{"formula": "SiSn(11-20) surface", "sg": "P3m1, No. 156", "case": "6.4 Å film, hydrogen-capped", "xc": "DFT-PBEsol", "distance between the film's outermost nuclei other than H [Å]": 4.202, "shortest distance between two atoms other than H [Å]": 2.334}
{"formula": "GeSi5(100) surface", "sg": "Imm2, No. 44", "case": "7.8 Å film, hydrogen-capped", "xc": "DFT-PBEsol", "distance between the film's outermost nuclei other than H [Å]": 5.810, "shortest distance between two atoms other than H [Å]": 2.343}
{"formula": "SnGe3", "sg": "P3m1", "case": "(11-20) surface, 6.3 Å film, hydrogen-capped", "xc": "DFT-PBE", "distance between the film's outermost nuclei other than H [Å]": 4.313, "shortest distance between two atoms other than H [Å]": 2.481}
{"formula": "Ge2Si3(001) surface", "sg": "C2/m, No. 12", "case": "10.6 Å film, hydrogen-capped", "xc": "DFT-PBEsol", "distance between the film's outermost nuclei other than H [Å]": 9.805, "shortest distance between two atoms other than H [Å]": 2.347}
{"formula": "alpha-Sn", "sg": "Fd-3m", "case": "(001) surface, 11.4 Å film, hydrogen-capped", "xc": "DFT-PBEsol", "distance between the film's outermost nuclei other than H [Å]": 9.661, "shortest distance between two atoms other than H [Å]": 2.802}
{"formula": "wurtzite SiC(10-10) surface", "case": "8.0 Å film, hydrogen-capped", "xc": "DFT-PBEsol", "distance between the film's outermost nuclei other than H [Å]": 6.185, "shortest distance between two atoms other than H [Å]": 1.876}
{"formula": "SiGe(010) surface", "sg": "Amm2, No. 38", "case": "13.9 Å film, hydrogen-capped", "xc": "DFT-PBE", "distance between the film's outermost nuclei other than H [Å]": 11.90, "shortest distance between two atoms other than H [Å]": 2.364}
{"formula": "Ge3Si(100) surface", "sg": "C2/m, No. 12", "case": "13.0 Å film, hydrogen-capped", "xc": "DFT (r2SCAN)", "distance between the film's outermost nuclei other than H [Å]": 10.44, "shortest distance between two atoms other than H [Å]": 2.348}
{"formula": "GeSi3", "sg": "P3m1", "case": "(11-20) surface, 7.7 Å film, hydrogen-capped", "xc": "DFT-PBEsol", "distance between the film's outermost nuclei other than H [Å]": 5.818, "shortest distance between two atoms other than H [Å]": 2.344}
{"formula": "SnGe5(11-20) surface", "sg": "P3m1, No. 156", "case": "4.2 Å film, hydrogen-capped", "xc": "DFT-PBE", "distance between the film's outermost nuclei other than H [Å]": 2.204, "shortest distance between two atoms other than H [Å]": 2.459}
{"formula": "Ge5Si(11-20) surface", "sg": "P3m1, No. 156", "case": "8.1 Å film, hydrogen-capped", "xc": "DFT-PBE", "distance between the film's outermost nuclei other than H [Å]": 6.030, "shortest distance between two atoms other than H [Å]": 2.411}
{"formula": "2H-GeC(10-10) surface", "case": "5.6 Å film, hydrogen-capped", "xc": "DFT-PBEsol", "distance between the film's outermost nuclei other than H [Å]": 3.700, "shortest distance between two atoms other than H [Å]": 1.968}
{"formula": "C(110) surface", "sg": "Fd-3m, No. 227", "case": "8.8 Å film, hydrogen-capped", "xc": "DFT (r2SCAN)", "distance between the film's outermost nuclei other than H [Å]": 7.510, "shortest distance between two atoms other than H [Å]": 1.522}
{"formula": "Si3GeSn2", "sg": "Imm2", "case": "(100) surface, 8.2 Å film, hydrogen-capped", "xc": "DFT-PBEsol", "distance between the film's outermost nuclei other than H [Å]": 6.410, "shortest distance between two atoms other than H [Å]": 2.341}
{"formula": "hexagonal-diamond Ge", "sg": "P63/mmc", "case": "(11-20) surface, 6.0 Å film, hydrogen-capped", "xc": "DFT (r2SCAN)", "distance between the film's outermost nuclei other than H [Å]": 3.919, "shortest distance between two atoms other than H [Å]": 2.434}
{"formula": "GeSiC2(110) surface", "sg": "I-42d, No. 122", "case": "11.1 Å film, hydrogen-capped", "xc": "DFT-PBE", "distance between the film's outermost nuclei other than H [Å]": 9.540, "shortest distance between two atoms other than H [Å]": 1.872}